* monoclinic hafnium oxide (space group P21/c), P replacing O, O site with 4 Hf ligands, mean bond length 2.20 Å, net spin moment 0 μB when the charge is +3 and 1 μB when it is +2, metastable geometry at charge +2: DFT-HSE06 (remark: it has rearranged away from the named sites; one charge is never the lowest (negative U); the carrier changes its orbital on the way; from an extrapolated curve; such barriers missed their lab check, and real ones can be far lower) classical electron capture barrier at charge +3 from the configuration coordinate diagram 0.01 eV
* alpha-quartz silica (space group P3221), Pd replacing Si, spin magnetic moments of 1 and 0 μB in charge states -1 and -2, respectively, metastable in charge state -1: DFT-r2SCAN (remark: a lower state was found; such barriers missed their lab check, and real ones can be far lower) classical electron capture barrier at charge -1 from the configuration coordinate diagram 0.42 eV, Marcus electron-capture barrier, q = -1 0.32 eV, nonradiative hole capture barrier in the Marcus approximation, charge state -2 before capture 2.19 eV
* β-Si3N4 (space group P63/m), Re on Si's site, net spin 1 μB at charge -2 and 0 μB at charge -3: DFT-r2SCAN (remark: one charge is never the lowest (negative U); such barriers missed their lab check, and real ones can be far lower) classical electron capture barrier at charge -2 from the configuration coordinate diagram 0.32 eV, Marcus electron-capture barrier, q = -2 0.30 eV, nonradiative hole capture barrier in the Marcus approximation, charge state -3 before capture 1.68 eV
* 4H-SiC (space group P63mc), Ag on Si's site, on the hexagonal site of Si, net spin 1 μB at charge -2 and 0 μB at charge -3, in a metastable form at charge -3: DFT-r2SCAN (remark: such barriers missed their lab check, and real ones can be far lower) classical electron capture barrier at charge -2 from the configuration coordinate diagram 0.02 eV, Marcus electron-capture barrier, q = -2 0.02 eV
* α-gallium nitride, Au replacing Ga, net magnetization 1 μB (q = -1), 0 μB (q = -2): DFT-r2SCAN (remark: such barriers missed their lab check, and real ones can be far lower) classical electron capture barrier at charge -1 from the configuration coordinate diagram 0.01 eV, Marcus electron-capture barrier, q = -1 0.01 eV, nonradiative hole capture barrier in the Marcus approximation, charge state -2 before capture 1.10 eV